{"formula": "Co2Zr3B2N3", "sg": "I4/mmm", "xc": "r²SCAN", "imaginary dielectric function ε2 (interband only) at 0.5 eV": 9.0, "imaginary dielectric function ε2 (interband only) at 0.75 eV": 18, "imaginary dielectric function ε2 (interband only) at 1 eV": 17, "imaginary dielectric function ε2 (interband only) at 1.25 eV": 12, "imaginary dielectric function ε2 (interband only) at 1.5 eV": 11, "imaginary dielectric function ε2 (interband only) at 2 eV": 11}
{"formula": "SrRhAsO6", "sg": "P312", "xc": "r²SCAN", "mean atomic volume [Å³/atom]": 13.2}
{"formula": "CrZn12", "sg": "I4/mmm", "xc": "r²SCAN", "g(EF) [per eV per atom]": 0.21}
{"formula": "TlC3ON3", "sg": "C2/c", "xc": "r2SCAN shifted to the HSE06 gap", "refractive index extrapolated to infinite wavelength": 1.93, "high-frequency relative permittivity": 3.73, "589 nm refractive index": 2.02, "Δn(λ → ∞)": 0.126, "double refraction for 589 nm light": 0.167, "Abbe number Vd": 13}